[HSE06 on r2SCAN geometries] Si3Ge (P-4m2) with Sb on 12.5% of the Ge sites (1.5×10²¹ cm⁻³), ordered alloy, periodic array of neutral dopants, at the undoped r2SCAN lattice, no spin-orbit coupling (remark: not checked against measurements): energy of the conduction valley at 0.33 of the way from Γ to Z relative to the band edge (undoped host) = 0.180 eV, change on doping in the energy of the conduction valley at 0.33 of the way from Γ to Z relative to the band edge = 0.132 eV
[r²SCAN] Si3Ge (P-4m2) with In on 12.5% of the Ge sites (1.5×10²¹ cm⁻³), ordered alloy, periodic array of neutral dopants, at the undoped r2SCAN lattice, no spin-orbit coupling (remark: not checked against measurements): energy of the conduction valley at 0.33 of the way from Γ to Z relative to the band edge (undoped host) = 0.189 eV, change on doping in the energy of the conduction valley at 0.33 of the way from Γ to Z relative to the band edge = -0.005 eV
[HSE06 on r2SCAN geometries] Si₃Ge (space group P-4m2) in which Bi replaces 2.08% of the Si atoms (7.5×10²⁰ cm⁻³), ordered alloy, periodic array of neutral dopants, site beside 2 Si and 2 Ge, at the undoped r2SCAN lattice, site symmetry mm2, no spin-orbit coupling (remark: not checked against measurements; another form is close in energy, and other methods may prefer it): energy of the conduction valley at 0.33 of the way from Γ to Z relative to the band edge (undoped host) = 0.179 eV, change on doping in the energy of the conduction valley at 0.33 of the way from Γ to Z relative to the band edge = -0.062 eV
[LAK on r2SCAN geometries] Si3Ge (P-4m2) with C on 0.694% of the Si sites (2.5×10²⁰ cm⁻³), ordered alloy, periodic array of neutral dopants, site beside 4 Si, at the undoped r2SCAN lattice, site symmetry -42m, no spin-orbit coupling (remark: not checked against measurements; another form is close in energy, and other methods may prefer it): energy of the conduction valley at 0.33 of the way from Γ to Z relative to the band edge (undoped host) = 0.156 eV, change on doping in the energy of the conduction valley at 0.33 of the way from Γ to Z relative to the band edge = 0.004 eV
[LAK on r2SCAN geometries] Si3Ge (P-4m2) with Al on 12.5% of the Ge sites (1.5×10²¹ cm⁻³), ordered alloy, periodic array of neutral dopants, at the undoped r2SCAN lattice, no spin-orbit coupling (remark: not checked against measurements): energy of the conduction valley at 0.33 of the way from Γ to Z relative to the band edge (undoped host) = 0.156 eV, change on doping in the energy of the conduction valley at 0.33 of the way from Γ to Z relative to the band edge = -0.039 eV
[r²SCAN] Si₃Ge (space group P-4m2) with 4.17% of the Si atoms replaced by Te (1.5×10²¹ cm⁻³), ordered alloy, periodic array of neutral dopants, site beside 2 Si and 2 Ge, at the undoped r2SCAN lattice, site symmetry mm2, no spin-orbit coupling (remark: not checked against measurements; another form is close in energy, and other methods may prefer it): energy of the conduction valley at 0.33 of the way from Γ to Z relative to the band edge (undoped host) = 0.189 eV, change on doping in the energy of the conduction valley at 0.33 of the way from Γ to Z relative to the band edge = -0.181 eV
[r²SCAN] Si₃Ge (space group P-4m2) in which B replaces 1.56% of the Ge atoms (1.9×10²⁰ cm⁻³), atomically ordered alloy, neutral dopants on a regular lattice, r2SCAN cell of the dopant-free crystal, SOC off (remark: not checked against measurements): energy of the conduction valley at 0.33 of the way from Γ to Z relative to the band edge (undoped host) = 0.189 eV, change on doping in the energy of the conduction valley at 0.33 of the way from Γ to Z relative to the band edge = -0.006 eV
[LAK on r2SCAN geometries] Si3Ge (P-4m2) with Ga on 12.5% of the Ge sites (1.5×10²¹ cm⁻³), ordered alloy, periodic array of neutral dopants, at the undoped r2SCAN lattice, no spin-orbit coupling (remark: not checked against measurements): energy of the conduction valley at 0.33 of the way from Γ to Z relative to the band edge (undoped host) = 0.156 eV, change on doping in the energy of the conduction valley at 0.33 of the way from Γ to Z relative to the band edge = -0.025 eV
[r²SCAN] Si3Ge (P-4m2) with P on 6.25% of the Ge sites (7.5×10²⁰ cm⁻³), ordered alloy, periodic array of neutral dopants, at the undoped r2SCAN lattice, no spin-orbit coupling (remark: not checked against measurements): energy of the conduction valley at 0.33 of the way from Γ to Z relative to the band edge (undoped host) = 0.189 eV, change on doping in the energy of the conduction valley at 0.33 of the way from Γ to Z relative to the band edge = 0.007 eV
[LAK on r2SCAN geometries] Si₃Ge (space group P-4m2) in which C replaces 2.08% of the Ge atoms (2.5×10²⁰ cm⁻³), atomically ordered alloy, neutral dopants on a regular lattice, r2SCAN cell of the dopant-free crystal, SOC off (remark: not checked against measurements): energy of the conduction valley at 0.33 of the way from Γ to Z relative to the band edge (undoped host) = 0.156 eV, change on doping in the energy of the conduction valley at 0.33 of the way from Γ to Z relative to the band edge = -0.016 eV
[r²SCAN] Si₃Ge (space group P-4m2) in which As replaces 6.25% of the Ge atoms (7.5×10²⁰ cm⁻³), atomically ordered alloy, neutral dopants on a regular lattice, r2SCAN cell of the dopant-free crystal, SOC off (remark: not checked against measurements): energy of the conduction valley at 0.33 of the way from Γ to Z relative to the band edge (undoped host) = 0.189 eV, change on doping in the energy of the conduction valley at 0.33 of the way from Γ to Z relative to the band edge = 0.043 eV
[TASK on r2SCAN geometries] Si₃Ge (space group P-4m2) in which Ga replaces 2.08% of the Ge atoms (2.5×10²⁰ cm⁻³), atomically ordered alloy, neutral dopants on a regular lattice, r2SCAN cell of the dopant-free crystal, SOC off (remark: not checked against measurements): energy of the conduction valley at 0.33 of the way from Γ to Z relative to the band edge (undoped host) = 0.254 eV, change on doping in the energy of the conduction valley at 0.33 of the way from Γ to Z relative to the band edge = -0.007 eV
[r²SCAN] Si₃Ge (space group P-4m2) in which Bi replaces 0.694% of the Si atoms (2.5×10²⁰ cm⁻³), ordered alloy, periodic array of neutral dopants, site beside 2 Si and 2 Ge, at the undoped r2SCAN lattice, site symmetry mm2, no spin-orbit coupling (remark: not checked against measurements; another form is close in energy, and other methods may prefer it): energy of the conduction valley at 0.33 of the way from Γ to Z relative to the band edge (undoped host) = 0.189 eV, change on doping in the energy of the conduction valley at 0.33 of the way from Γ to Z relative to the band edge = -0.017 eV
[r²SCAN] Si₃Ge (space group P-4m2) in which In replaces 0.694% of the Si atoms (2.5×10²⁰ cm⁻³), ordered alloy, periodic array of neutral dopants, site beside 2 Si and 2 Ge, at the undoped r2SCAN lattice, site symmetry mm2, no spin-orbit coupling (remark: not checked against measurements; another form is close in energy, and other methods may prefer it): energy of the conduction valley at 0.33 of the way from Γ to Z relative to the band edge (undoped host) = 0.189 eV, change on doping in the energy of the conduction valley at 0.33 of the way from Γ to Z relative to the band edge = -0.004 eV
[TASK on r2SCAN geometries] Si₃Ge (space group P-4m2) with 12.5% of the Ge atoms replaced by Te (1.5×10²¹ cm⁻³), atomically ordered alloy, neutral dopants on a regular lattice, r2SCAN cell of the dopant-free crystal, SOC off (remark: not checked against measurements): energy of the conduction valley at 0.33 of the way from Γ to Z relative to the band edge (undoped host) = 0.254 eV, change on doping in the energy of the conduction valley at 0.33 of the way from Γ to Z relative to the band edge = 0.225 eV
[r²SCAN] Si₃Ge (space group P-4m2) in which In replaces 1.56% of the Ge atoms (1.9×10²⁰ cm⁻³), atomically ordered alloy, neutral dopants on a regular lattice, r2SCAN cell of the dopant-free crystal, SOC off (remark: not checked against measurements): energy of the conduction valley at 0.33 of the way from Γ to Z relative to the band edge (undoped host) = 0.189 eV, change on doping in the energy of the conduction valley at 0.33 of the way from Γ to Z relative to the band edge = -0.002 eV
[LAK on r2SCAN geometries] Si3Ge (P-4m2) with Sn on 0.694% of the Si sites (2.5×10²⁰ cm⁻³), ordered alloy, periodic array of neutral dopants, site beside 2 Si and 2 Ge, at the undoped r2SCAN lattice, site symmetry mm2, no spin-orbit coupling (remark: not checked against measurements; another form is close in energy, and other methods may prefer it): energy of the conduction valley at 0.33 of the way from Γ to Z relative to the band edge (undoped host) = 0.156 eV, change on doping in the energy of the conduction valley at 0.33 of the way from Γ to Z relative to the band edge = -0.001 eV
[LAK on r2SCAN geometries] Si₃Ge (space group P-4m2) in which Al replaces 2.08% of the Ge atoms (2.5×10²⁰ cm⁻³), atomically ordered alloy, neutral dopants on a regular lattice, r2SCAN cell of the dopant-free crystal, SOC off (remark: not checked against measurements): energy of the conduction valley at 0.33 of the way from Γ to Z relative to the band edge (undoped host) = 0.156 eV, change on doping in the energy of the conduction valley at 0.33 of the way from Γ to Z relative to the band edge = -0.011 eV
[LAK on r2SCAN geometries] Si3Ge (P-4m2) with Al on 6.25% of the Ge sites (7.5×10²⁰ cm⁻³), ordered alloy, periodic array of neutral dopants, at the undoped r2SCAN lattice, no spin-orbit coupling (remark: not checked against measurements): energy of the conduction valley at 0.33 of the way from Γ to Z relative to the band edge (undoped host) = 0.156 eV, change on doping in the energy of the conduction valley at 0.33 of the way from Γ to Z relative to the band edge = -0.022 eV
[LAK on r2SCAN geometries] Si3Ge (P-4m2) with As on 2.08% of the Si sites (7.5×10²⁰ cm⁻³), ordered alloy, periodic array of neutral dopants, site beside 2 Si and 2 Ge, at the undoped r2SCAN lattice, site symmetry mm2, no spin-orbit coupling (remark: not checked against measurements; another form is close in energy, and other methods may prefer it): energy of the conduction valley at 0.33 of the way from Γ to Z relative to the band edge (undoped host) = 0.156 eV, change on doping in the energy of the conduction valley at 0.33 of the way from Γ to Z relative to the band edge = -0.026 eV
[TASK on r2SCAN geometries] Si₃Ge (space group P-4m2) in which N replaces 2.08% of the Si atoms (7.5×10²⁰ cm⁻³), ordered alloy, periodic array of neutral dopants, site beside 4 Si, at the undoped r2SCAN lattice, site symmetry m, no spin-orbit coupling (remark: not checked against measurements): energy of the conduction valley at 0.33 of the way from Γ to Z relative to the band edge (undoped host) = 0.254 eV
[HSE06 on r2SCAN geometries] Si₃Ge (space group P-4m2) in which Sb replaces 3.12% of the Ge atoms (3.8×10²⁰ cm⁻³), atomically ordered alloy, neutral dopants on a regular lattice, r2SCAN cell of the dopant-free crystal, SOC off (remark: not checked against measurements): energy of the conduction valley at 0.33 of the way from Γ to Z relative to the band edge (undoped host) = 0.180 eV, change on doping in the energy of the conduction valley at 0.33 of the way from Γ to Z relative to the band edge = 0.040 eV
[r²SCAN] Si₃Ge (P-4m2) doped to a level of 2.5×10²⁰/cm³ by replacing 2.08% of its Ge with P, atomically ordered alloy, neutral dopants on a regular lattice, r2SCAN cell of the dopant-free crystal, SOC off (remark: not checked against measurements): energy of the conduction valley at 0.33 of the way from Γ to Z relative to the band edge (undoped host) = 0.189 eV, change on doping in the energy of the conduction valley at 0.33 of the way from Γ to Z relative to the band edge = 0.000 eV
[r²SCAN] Si₃Ge (space group P-4m2) with 4.17% of the Si atoms replaced by Ga (1.5×10²¹ cm⁻³), ordered alloy, periodic array of neutral dopants, site beside 2 Si and 2 Ge, at the undoped r2SCAN lattice, site symmetry mm2, no spin-orbit coupling (remark: not checked against measurements; another form is close in energy, and other methods may prefer it): energy of the conduction valley at 0.33 of the way from Γ to Z relative to the band edge (undoped host) = 0.189 eV, change on doping in the energy of the conduction valley at 0.33 of the way from Γ to Z relative to the band edge = 0.001 eV